compound, symmetry, functional, remark, result
rhombohedral Li2Ga2TiGeO8(10-10), "R3, rhombohedral", r2SCAN, -, γ_surf 1.17 J m⁻²
monoclinic BiScO4, "P2/c, monoclinic", HSE06+D3, -, enthalpy of formation -2.06 eV per atom
rhombohedral Zn9Ge8Ta2O30, "R3, rhombohedral", r2SCAN, -, G 66 GPa; elastic modulus 179 GPa
Ag2HgGeS4, I-42m, DD-r2SCANH with spin-orbit coupling, -, "DD-r²SCANH direct–fundamental gap difference Eg,dir − Eg 0.00 eV"
rhombohedral Zr2TiVN4, "R-3m, rhombohedral", r2SCAN, -, bulk elastic modulus 246 GPa
orthorhombic HgSn7S8, "Pmc21, orthorhombic", r2SCAN+rVV10, -, enthalpy of formation -0.45 eV per atom
orthorhombic Hg2CdZnS4, "Pmm2, orthorhombic", DD-r2SCANH with spin-orbit coupling, -, "DD-r²SCANH direct–fundamental gap difference Eg,dir − Eg 0.00 eV"
trigonal Pt2Cu3Bi2Sb4, "P-3m1, trigonal", r2SCAN+D4, -, density ρ 10.39 g cm⁻³; electronic DOS g(EF) 0.35 per eV per atom
Y3Pt, Pnma, r2SCAN, -, density ρ 6.83 g cm⁻³; cohesion energy 5.27 eV per atom; electronic DOS g(EF) 0.981 per eV per atom
rhombohedral HgNb2S4, "R-3m, rhombohedral", r2SCAN+rVV10, the magnetic order is undecided, maximum local moment m_max 0.30 μB; magnetisation μ0M 0.09 T; absolute spin polarisation at the Fermi level 52 %; FM stabilisation energy against the most favourable competing order 1 meV per magnetic atom
Y7Sc4AlN12, Pm, "r2SCAN, harmonic", -, "lowest zone-centre optical mode frequency calculated with r2SCAN (negative if imaginary) 112 1/cm; highest zone-centre mode frequency from r²SCAN, neglecting LO–TO splitting 619 1/cm; ω_min at cell-doubling q-points (r2SCAN, negative if imaginary) 67 1/cm; largest-magnitude imaginary frequency in the r2SCAN phonon spectrum (shown as negative, 0 if none) 0 1/cm; maximum phonon wavenumber at the r2SCAN level 635 1/cm; average phonon frequency (r2SCAN) 329 1/cm"
rhombohedral Ni2Te, "R3m, rhombohedral", r2SCAN, -, net magnetic moment μ 0.00 μ_B/atom
trigonal InSiSe3, "P-31m, trigonal", r2SCAN+rVV10, -, mean atomic volume 25.0 Å3/atom
BaInAlO4, P63, r2SCAN, -, mean atomic volume 16.6 Å3/atom
triclinic MgV4O10, "P-1, triclinic", r2SCAN+U, -, bulk elastic modulus 73 GPa
trigonal Sc2NCl2, "P-3m1, trigonal", r2SCAN+rVV10, -, mean atomic volume 17.1 Å3/atom